Ni2GeSi in P21/m
functional: PBE
cell volume per atom: 13.1 Å³/atom